{"compound": "amorphous In-Ga-Zn-O (In:Ga:Zn = 1:1:2)", "system": "O atom (neighbours Ga at 1.85 Å (which has 4 O), Zn at 1.89 Å (4 O), In at 2.10 Å (4 O); 3.13 Å from the defect) at an O vacancy (charge +1; the missing O was bonded to 1 In, 1 Ga and 1 Zn; nearest metals Ga at 1.6 Å, In at 2.0 Å, Zn at 2.4 Å, Zn at 3.2 Å and Zn at 3.3 Å)", "method": "HSE06 on r²SCAN geometries", "remark": "a learned potential made the glass; this form is never the stable one in HSE06", "local s spin magnetization inside the PAW sphere [electrons]": 0.005, "p-projected spin density integrated over the atomic PAW sphere [electrons]": 0.044}
{"compound": "a-HfO2 (6.7 OH/nm²)", "system": "C atom (bonded to H and 2 C) of intact adsorbed hexafluoroacetylacetone (enol), 0.84 nm⁻² coverage", "method": "r²SCAN ΔSCF on r²SCAN+rVV10 geometries", "remark": "not checked against measurements; one small patch, and a learned potential made the glass; at best metastable, as a reacted form is lower; a bond of the surface opens", "shift in carbon 1s binding energy from that of carbon bonded to hydrogen and 2 carbon atoms in hexafluoroacetylacetone vapour [eV]": -2.33, "initial-state part of the C 1s shift (relative to C bonded to H and 2 C in gaseous Hhfac) [eV]": -0.92, "final-state (screening) part of the C 1s shift (relative to C bonded to H and 2 C in gaseous Hhfac) [eV]": -1.41}
{"compound": "ordered Hf0.5Zr0.5O2", "space_group": "P-1, triclinic", "system": "Hf-site Au (AuHf), atomically ordered alloy", "method": "r2SCAN", "remark": "the spin is unsure", "unpaired-spin count for q = +1": 0.0, "unpaired-spin count for q = -1": 0.0, "unpaired-spin count for q = -2": 1, "unpaired-spin count for q = -3": 0.0, "local magnetic moment on the Au atom in charge state -2, within its PAW sphere [μ_B]": 0.51}
{"compound": "Mo(C6H6)(CO)* → Mo(CO)* + C6H6* on Mo(110)", "method": "harmonic transition-state theory on RPBE//rev-vdW-DF2", "remark": "close to its periodic image, so may depend on the cell's size", "log10 k_fwd (s⁻¹) at 200 °C": 6.0, "log10 k_fwd (s⁻¹) at 300 °C": 7.3, "log10 k_fwd (s⁻¹) at 400 °C": 8.2, "log10 of the backward rate constant in site⁻¹ s⁻¹ at 300 °C and unit coverages": 9.0}
{"compound": "HfF4(100) with one added HfF4 unit", "system": "reaction Hf* + 4 F* + Sn(acac)2(g) → HfF3(acac)(g) + SnF(acac)(g) at the added Hf atom (originally bonded to 6 F), 1.52 nm² cell", "method": "HSE06-D3(BJ)//r²SCAN+rVV10", "remark": "r2SCAN+rVV10 missed its lab check on which materials etch", "net reaction energy per atom removed [eV]": 1.17}
{"compound": "gas-phase dissociation Ir(hfac)(C2H4)⁺ → Ir(C2H4)⁺ + hfac", "system": "hfac: hexafluoroacetylacetonato", "method": "ωB97M-V//ωB97X-D3(BJ)", "remark": "not checked against measurements", "E_diss at 0 K [eV]": 3.70}
{"compound": "tetragonal PbTiO3 with an oxygen vacancy at a 180° domain wall on the (100) plane", "system": "a, b lattice-matched to SrTiO3, defect charge +2 e, position (0.5, 0, 0.5) in fractions of the non-polar parent unit cell, 1 defect/65 Å² of domain wall, wall constrained to stay flat while moving", "method": "LDA on r²SCAN+rVV10 geometries", "remark": "not checked against measurements; uncorrected for its images' field, which can attract the wall; may not be converged with the cell's length", "easier-direction activation barrier for a domain-wall step across the defect [eV]": 0.473, "domain-wall step barrier through the defect, harder direction [eV]": 0.474, "largest overall uphill energy for the domain wall to get past the defect, easier of the two directions [eV]": 0.587, "overall energy barrier for the domain wall to pass the defect, harder direction [eV]": 0.590}
{"compound": "B3 aluminum phosphide", "system": "P-site C (CP), q = -1", "method": "HSE06", "distance between C and its 4 nearest Al neighbours [Å]": 2.01, "force constant k of the C–Al stretch (4 nearest Al atoms) [eV/Å²]": 7.2}
{"compound": "Hf0.5Zr0.5O2:Sr (Pca2₁, 3.12% cation-site substitution, 1.56% of O sites vacant for charge balance)", "system": "(111) film, +2% biaxial strain, Zr16Hf15SrO63 SQS cell, single domain, axis 1 = long axis, axis 3 ∥ P (fluorite reference)", "method": "LDA", "remark": "not checked against measurements", "elastic stiffness C44 [GPa]": 80, "elastic stiffness C55 [GPa]": 72, "elastic stiffness C66 [GPa]": 105}
{"compound": "splitting of surface-bound SiO into adsorbed oxygen and silicon atoms on Ru(10-11)", "method": "harmonic transition-state theory on rev-vdW-DF2", "remark": "this method missed its lab check on barriers", "log10 k_fwd (s⁻¹) at 200 °C": 8.7, "log10 k_fwd (s⁻¹) at 300 °C": 9.4, "log10 k_fwd (s⁻¹) at 400 °C": 10.0, "log10 of the backward rate constant in site⁻¹ s⁻¹ at 300 °C and unit coverages": 4.3, "log10 of the reaction probability per gas-surface collision at 300 °C": 0.0}
{"compound": "P21/c phase of ZrO2", "system": "in-plane cell vectors of the polar phase's (001) plane scaled by +2% biaxial strain, own orientation of lowest energy", "method": "HSE06 on r²SCAN+rVV10 geometries", "remark": "not checked against measurements", "total energy difference with respect to the Pca2_1 ferroelectric film [meV per formula unit]": -100.4}
{"compound": "Hf0.5Zr0.5O2:Pb (Pca2₁, 3.12% cation-site substitution, 1.56% of O sites vacant for charge balance)", "system": "fully relaxed, one Zr16Hf15PbO63 SQS, uniform shift-across (SA) switching path through Pbcm, O passing through the cation planes", "method": "PBEsol", "remark": "the same calculation in r2SCAN+rVV10 missed its lab check; real films switch at far lower fields", "theoretical intrinsic coercivity from the steepest slope of the polarization-reversal path, forward [MV/cm]": 15.4, "backward-switching intrinsic Ec, from the steepest gradient of the energy–polarization path [MV/cm]": 15.4}